Pm4N2S3 in C2/m | r2SCAN shifted to the HSE06 gap | refractive index n for 589 nm light polarised at 62° to the c axis 2.60 | refractive index at 589 nm for light polarized at 23° to a 2.62 | refractive index along the b axis at 589 nm 2.64
Na2MnGaF8 in No. 65 | r2SCAN+U shifted to the HSE06 gap | refractive index along the a axis at 589 nm 1.49 | refractive index along the b axis at 589 nm 1.40 | real part of the refractive index for E ∥ c at 589 nm 1.45
C20H38N2O8 in No. 2 | r2SCAN+rVV10 shifted to the HSE06 gap | refractive index n for 589 nm light polarised at 42° to the c axis 1.57 | refractive index at 589 nm for light polarized at 21° to a 1.61 | n(589 nm) at 19° from the b axis 1.65
SbOF3 in No. 2 | r2SCAN+rVV10 shifted to the HSE06 gap | refractive index at 589 nm for light polarized at 19° to a 1.53 | n(589 nm) at 29° from the b axis 1.55 | refractive index n for 589 nm light polarised at 15° to the c axis 1.57
Ac4NiGa3O12 in No. 139 | r2SCAN+U shifted to the HSE06 gap | refractive index at 589 nm (E ⊥ c) 2.44 | real part of the refractive index for E ∥ c at 589 nm 2.62
Li2Ag3OsO6 in No. 12 | r2SCAN shifted to the HSE06 gap | refractive index along c* at a wavelength of 589 nm 2.08 | refractive index along the b axis at 589 nm 2.79 | refractive index along the a axis at 589 nm 2.85
La3GdCu2O8 in P4mm | r2SCAN shifted to the HSE06 gap | refractive index at 589 nm (E ⊥ c) 2.64 | real part of the refractive index for E ∥ c at 589 nm 2.02
NaCoSeS in No. 160 | r2SCAN shifted to the HSE06 gap | refractive index at 589 nm (E ⊥ c) 4.06 | real part of the refractive index for E ∥ c at 589 nm 3.17
TbDy(PO4)2 in No. 119 | r2SCAN shifted to the HSE06 gap | refractive index at 589 nm (E ⊥ c) 1.72 | real part of the refractive index for E ∥ c at 589 nm 1.80
CsCaI2Br in No. 123 | r2SCAN shifted to the HSE06 gap+SOC | refractive index at 589 nm (E ⊥ c) 1.86 | real part of the refractive index for E ∥ c at 589 nm 1.83
CaZrSe3 in No. 62 | r2SCAN+rVV10 shifted to the HSE06 gap | refractive index along the a axis at 589 nm 3.26 | refractive index along the b axis at 589 nm 3.75 | real part of the refractive index for E ∥ c at 589 nm 3.40
U(C2O4)2·2H2O in No. 15 | r2SCAN+rVV10 shifted to the HSE06 gap | 589 nm index of refraction with vibration direction approximately normal to (100) 1.59 | refractive index along the b axis at 589 nm 1.74 | refractive index n for 589 nm light polarised at 4° to the c axis 1.78
V3BrCl7 in No. 8 | r2SCAN+U+rVV10 shifted to the HSE06 gap | refractive index at 589 nm for light polarized at 6° to a 1.56 | refractive index along the b axis at 589 nm 1.74 | n(589 nm) nearly ⊥ ab 2.00
C30H22 in No. 2 | r2SCAN+rVV10 shifted to the HSE06 gap | n(589 nm) at 46° from the b axis 1.69 | refractive index at 589 nm for light polarized at 37° to a 1.98 | refractive index n for 589 nm light polarised at 29° to the c axis 2.04
Rb2Cu2PuS4 in No. 12 | r2SCAN shifted to the HSE06 gap | refractive index along the a axis at 589 nm 1.06 | refractive index n for 589 nm light polarised at 22° to the c axis 2.25 | n(589 nm) at 14° from the b axis 2.35
CsFePaO5 in No. 15 | r2SCAN+U shifted to the HSE06 gap | refractive index n for 589 nm light polarised at 3° to the c axis 2.04 | 589 nm index of refraction with vibration direction approximately normal to (100) 2.77 | refractive index along the b axis at 589 nm 3.20
C11H17Br2N3Zn in No. 2 | r2SCAN+rVV10 shifted to the HSE06 gap | refractive index n for 589 nm light polarised at 37° to the c axis 1.66 | refractive index at 589 nm for light polarized at 9° to a 1.81 | n(589 nm) at 32° from the b axis 1.91
BaCoCr2O8 in C2/m | r2SCAN+U shifted to the HSE06 gap | refractive index along c* at a wavelength of 589 nm 2.18 | refractive index along the b axis at 589 nm 2.27 | refractive index along the a axis at 589 nm 2.28
C17H12F3NO2 in No. 2 | r2SCAN+rVV10 shifted to the HSE06 gap | n(589 nm) at 32° from the b axis 1.57 | refractive index at 589 nm for light polarized at 41° to a 1.88 | refractive index n for 589 nm light polarised at 37° to the c axis 2.02
NpGe2F8 in No. 12 | r2SCAN+rVV10 shifted to the HSE06 gap | refractive index along c* at a wavelength of 589 nm 1.73 | refractive index along the a axis at 589 nm 1.76 | refractive index along the b axis at 589 nm 1.76
SrTaO2N in Pmc21 | r2SCAN shifted to the HSE06 gap | refractive index along the a axis at 589 nm 2.25 | refractive index along the b axis at 589 nm 2.50 | real part of the refractive index for E ∥ c at 589 nm 2.72
CsAgB2Cl8 in No. 147 | r2SCAN+rVV10 shifted to the HSE06 gap | refractive index at 589 nm (E ⊥ c) 1.78 | real part of the refractive index for E ∥ c at 589 nm 1.77
Cs4Tc6S13 in No. 15 | r2SCAN+rVV10 shifted to the HSE06 gap | refractive index along the b axis at 589 nm 3.37 | refractive index n for 589 nm light polarised at 49° to the c axis 3.49 | refractive index at 589 nm for light polarized at 39° to a 3.78
CdCN2 in R-3m | r2SCAN shifted to the HSE06 gap | refractive index at 589 nm (E ⊥ c) 1.80 | real part of the refractive index for E ∥ c at 589 nm 2.53